Li2AlGaI8 [#5], [001] axis strained uniaxially by +0.75% | DFT-PBEsol (remark: without LO-TO splitting) | highest phonon wavenumber at q = 0 (without LO–TO splitting) 338 cm-1
BeHg2Te3 [Cmc21] | PET-OMat-S+D3(BJ) (machine-learned potential) (remark: without LO-TO splitting) | highest phonon wavenumber at q = 0 (without LO–TO splitting) 458 cm-1